Simulation summary

Crystal	Symmetry	Case	Functional	Work function [eV]
tetragonal HfGeTe	#129	(001) slab	r2SCAN+rVV10	4.83
tetragonal NiCu2Zn	#123	(111) slab, no spin	DFT-PBE	4.76
Nb3Rh2Bi2	P4/mmm	(001) surface	r2SCAN+rVV10	3.96
cubic TiVRe2	#225	(311) slab	r2SCAN+rVV10	4.12
tetragonal Pa3Bi	#139	(101) slab	r2SCAN+rVV10	3.83
Ba4Ge4H	P21/m	(001) surface	r2SCAN+rVV10	1.93
Ag11Sb	Cmcm	(110) surface	DFT-r2SCAN	4.19
hexagonal LaPdP	#194	(10-12) slab	DFT-r2SCAN	3.01
Ba5Si3	I4/mcm	(112) surface	r2SCAN+rVV10	2.00
tetragonal Ta2NbBi	#129	(001) slab	r2SCAN+rVV10	4.11
tetragonal LaPt2Sn2	#129	(102) slab	DFT-r2SCAN	4.03
cubic Sc3SnN	#221	(110) slab	DFT-r2SCAN	2.82
BaPd	Fm-3m	(100) surface	r2SCAN+rVV10	3.04
tetragonal ThGeSe	#139	(001) slab	r2SCAN+rVV10	4.47
hexagonal AgCuO2	#194	(10-10) slab	DFT-r2SCAN	5.67
monoclinic Er3Pt2	#12	(001) slab	DFT-r2SCAN	3.44
orthorhombic SmVB4	#55	(110) slab	DFT-r2SCAN	3.22
LaNb3Mo	P4/nmm	(001) surface	DFT-PBE	2.70
tetragonal TiCuH	#129	(001) slab	DFT-r2SCAN	4.20
NdGaSi	I41md	(110) surface	DFT-r2SCAN	3.69
tetragonal Au2Be	#139	(001) slab	DFT-PBE	4.98
cubic Sc3AlH	#221	(110) slab	r2SCAN+rVV10	2.94
L10 TiGa	-	(101) slab	r2SCAN+rVV10	4.43
HfSiS	P4/nmm	(001) surface	r2SCAN+rVV10	4.72